Simulation summary

At the DFT-r2SCAN level, a neutral vacant oxygen site (site 3 of 5) in Lu₂GeSiO₇ [Cm] (supercell of 33 atoms) shows a mean outward relaxation of the nearest neighbours around the defect of -0.323 angstrom and a maximum atomic displacement in the host lattice of 0.459 angstrom.

According to DFT-PBEsol, a gold-for-rhodium substitution in calcium rhodium phosphide CaRh₂P₂ [I4/mmm] (substitution level 1/10) has an electronic density of states near the Fermi level (within about 0.4 eV) of 0.494 states/eV per atom.

At the DFT-HSE06 level, a neutral vacant arsenic site (site 3 of 3) in Al₆As₅Sb [R3] (supercell of 48 atoms) shows a theoretical widest band gap in the vicinity of the Fermi level of 1.500 eV, a theoretical highest occupied to lowest unoccupied eigenvalue gap of 0.000 eV, a net spin magnetization integrated over the cell of 1 Bohr magnetons and a max. atomic spin moment m_s of 0.055 Bohr magnetons.

According to DFT-r2SCAN, RbCl2F [P4/mmm] has a mean atomic volume of 27.0 Å3/atom.

According to r2SCAN+rVV10, Cu substituting for Si in Co2HfSi2 [I4/mmm] (1 in 10) has a substitutional energy of 2.23 eV.

At the vdW-DF2 level, a hydrogen-for-oxygen substitution (site 1 of 3) in strontium zirconium oxide Sr₂Zr₃O₈ [C2/m] (substitution level 1/16) (remark: doubtful: it includes the strain energy of another functional's geometry) shows a substitutional energy of 6.09 eV.

According to DFT (LDA), a bromine-for-sulfur substitution (site 3 of 6) in Sb₃AsS₆ [P2₁/m] (substitution level 1/24) (remark: doubtful: it includes the strain energy of another functional's geometry) has a substitutional energy of -0.46 eV.

According to DFT-PBEsol, Ti substituting for Hf in HfNbWC3 [P3m1] (1 in 4) has an electronic density of states near the Fermi level (within about 0.4 eV) of 0.296 states/eV per atom.